Computed values

one gallium atom on an unsupported 1T-phase TiS2 monolayer with one sulfur vacancy on the upper side by HSE06+rVV10 on r²SCAN+rVV10 geometries (remark: not checked against measurements) => through-sheet diffusion barrier from above, starting at the landing site 2.46 eV, activation energy for passing through the sheet from below, starting from the landing site 2.44 eV
Ca adatom on suspended graphene with a V_4 vacancy (a C atom plus its three nearest neighbours) by RPBE on r²SCAN+rVV10 geometries (remark: not checked against measurements; leaving the opening costs more) => permeation barrier across the sheet, referenced to the landing site 1.06 eV
one Y atom on a free-standing pristine WS2 monolayer with the trigonal prismatic 1H structure by rev-vdW-DF2 on r²SCAN+rVV10 geometries (remark: not checked against measurements; assumes that the spin changes freely) => permeation barrier across the sheet, referenced to the landing site 5.47 eV
one Rh atom on free-standing graphene with a divacancy rebuilt as three pentagons and three heptagons by rev-vdW-DF2 on r²SCAN+rVV10 geometries (remark: not checked against measurements) => permeation barrier across the sheet, referenced to the landing site 3.31 eV
one ruthenium atom on an unsupported 1T-HfS2 monolayer with two sulfur vacancies, one on each side, at the closest possible distance by HSE06+rVV10 on r²SCAN+rVV10 geometries (remark: not checked against measurements; leaving the opening costs more) => permeation barrier across the sheet, referenced to the landing site 1.74 eV
single Al adatom on a free-standing pristine 1T-TiS2 monolayer by HSE06+rVV10 on r²SCAN+rVV10 geometries (remark: not checked against measurements; assumes that the spin changes freely) => permeation barrier across the sheet, referenced to the landing site 1.75 eV, ΔE‡ for passage through the sheet from the most stable site 2.03 eV
one Pt adatom on freestanding intact graphene with the in-plane lattice expanded by 2% biaxially by r²SCAN+rVV10 (remark: not checked against measurements; assumes that the spin changes freely) => permeation barrier across the sheet, referenced to the landing site 8.76 eV
one sodium atom on an unsupported 1T-PtSe2 monolayer with two selenium vacancies, one on each side, at the closest possible distance by RPBE on r²SCAN+rVV10 geometries (remark: not checked against measurements) => permeation barrier across the sheet, referenced to the landing site 1.72 eV
Na adatom on a free-standing 1H-WS2 monolayer with a nearest-neighbour S divacancy in the top layer by HSE06+rVV10 on r²SCAN+rVV10 geometries (remark: not checked against measurements) => through-sheet diffusion barrier from above, starting at the landing site 7.72 eV, activation energy for passing through the sheet from below, starting from the landing site 7.41 eV
Au adatom on a free-standing 1H-WSe2 monolayer with a nearest-neighbour Se divacancy in the top layer by HSE06+rVV10 on r²SCAN+rVV10 geometries (remark: not checked against measurements) => through-sheet diffusion barrier from above, starting at the landing site 4.76 eV, activation energy for passing through the sheet from below, starting from the landing site 2.28 eV
one nickel atom on an unsupported 1H-MoS2 monolayer with a pair of sulfur vacancies stacked directly above one another in the two faces by HSE06+rVV10 on r²SCAN+rVV10 geometries (remark: not checked against measurements; the top is a crossing of two electronic states; assumes that the spin changes freely) => permeation barrier across the sheet, referenced to the landing site 2.39 eV
H/V_C-graphene (one H atom, single vacancy, free-standing sheet) by r²SCAN+rVV10 (remark: r2SCAN+rVV10 missed the one such barrier measured; only between two bound sites, not for getting free; leaving the opening costs more) => activation energy for crossing the sheet from the site where it lands 0.53 eV
one magnesium atom on an unsupported 1T-phase TiS2 monolayer with one sulfur vacancy on the upper side by rev-vdW-DF2 on r²SCAN+rVV10 geometries (remark: not checked against measurements; a trap on the path costs more to leave; assumes that the spin changes freely) => through-sheet diffusion barrier from above, starting at the landing site 1.62 eV, activation energy for passing through the sheet from below, starting from the landing site 2.11 eV
one Ir atom on free-standing pristine monolayer 1H-WSe2, at 2% biaxial tension by rev-vdW-DF2 on r²SCAN+rVV10 geometries (remark: not checked against measurements; may not be converged; a trap on the path costs more to leave) => permeation barrier across the sheet, referenced to the landing site 0.53 eV
one Bi atom on free-standing monolayer 1H-MoSe2 with one Mo vacancy by RPBE on r²SCAN+rVV10 geometries (remark: not checked against measurements; a trap on the path costs more to leave; assumes that the spin changes freely; leaving the opening costs more) => permeation barrier across the sheet, referenced to the landing site 1.38 eV
one Ti atom on a free-standing pristine WSe2 monolayer with the trigonal prismatic 1H structure by HSE06+rVV10 on r²SCAN+rVV10 geometries (remark: not checked against measurements; a trap on the path costs more to leave; the highest hop lies on one face, not in the crossing; assumes that the spin changes freely) => permeation barrier across the sheet, referenced to the landing site 0.86 eV